| crystal | system | theory | effective coordination number (ECN) of Al | mean bond length of aluminum atoms [angstrom] | effective coordination number (ECN) of Hf | mean bond length of hafnium atoms [angstrom] | effective coordination number (ECN) of Zr | mean bond length of zirconium atoms [angstrom] |
|---|---|---|---|---|---|---|---|---|
| Al-doped monoclinic Hf0.5Zr0.5O2 (P21/c) with Al on 12.5% of cation sites and charge-compensating vacancies on 3.12% of O sites | εxx = εyy = 0% referred to the polar phase's (001) plane, this phase's own lowest-energy orientation, one SQS realization, Hf14Zr14Al4O62 | r²SCAN+rVV10 | 5.4 | 1.918 | 6.4 | 2.111 | 6.5 | 2.129 |